Calculated properties

At the PBE+U linear response, mean field level, CsCu2F7 (P4/mmm, no. 123) (transition: Néel) shows a mean-field Néel temperature by linear response of 1010 K. According to r²SCAN, AlCrVS4 (Pmc21, no. 26) has a volume of 19.0 Å³ per atom. At the r²SCAN level, Ag2RaSnS4 (I-42m, no. 121) shows a volume of 25.9 Å³ per atom. At the GGA-PBE level, CaLa2Co6 (I41/amd) shows an energy of formation of 0.02 eV per atom.